Simulation summary

In4Se3S [P3m1] / PBE+D3(BJ) / E_form -0.5 eV/atom
Na5Ni9As7 [P-6] / PBE / E_form -0.3 eV/atom
Cd4SSe2Te [Pmm2], +1% uniaxial strain along [010] / Stillinger-Weber (force field) / atomic volume 29 Å^3/atom
NiCl2, freestanding sheet / PBE / E_form -0.7 eV/atom
AlBiSc2O6 [R3] / SevenNet-0 (machine-learned potential) / atomic volume 12 Å^3/atom
Fe2KF5 [C2/c] / r²SCAN / maximum local spin moment 3.720 Bohr magnetons
Sn2Si6C7Ge [P3m1], +2.4% (0001) biaxial strain, out-of-plane dimension fixed / LDA (remark: doubtful) / E(ε) − E(0) 17.48 meV/atom
Cu2O [Pn-3m] / LDA (remark: doubtful) / compression modulus 155 GPa; vs measured: bulk modulus 110 GPa (cuprite, low-temperature limit)
ScAl3O6 [R-3] / rigid-ion Morse (force field) / isotropic shear modulus μ (Hill approximation) 111.2 GPa / Young's modulus E in the Hill approximation 291.0 GPa / Γ-point frequency of the computational cell's topmost phonon branch 904.7 cm⁻¹ / relative energy vs. R3 ordering 9.967 meV/atom / Poisson's ratio from the Hill-averaged bulk and shear moduli 0.308 / isotropic aggregate V_P 10.03 km/s
Cd8S3Se5 [P2/m] / LDA / E_form -0.6 eV/atom
CoMnAs [Pmm2] / PBEsol / density of states within about 0.2 eV of the Fermi energy 0.637 states/eV per atom / spin polarization ratio near the Fermi energy -48.22 % / maximum local spin moment 2.698 Bohr magnetons
PdCo [Pm-3m] / PBE / E_form 0.2 eV/atom
TiO2(B), pressure: 2 GPa / HSE06 / calculated band-gap energy 4.3 eV; vs measured: TiO2 (TiO2 (B), C2/m): band gap 3.0 eV (n-type)
SnSi7C8 [R3m] / GFN1-xTB (tight binding) / directionally averaged hole effective mass (harmonic mean) 1.430 m0
LiInO2 [I41/amd] / PBE / total (electronic + ionic) dielectric constant 26
Mo2S3Se [P3m1], -1% uniaxial strain along [1-100] / MACE-MPA-0+D3(BJ) (machine-learned potential) / E(ε) − E(0) 1.483 meV/atom / tension-positive uniaxial stress -2.593 GPa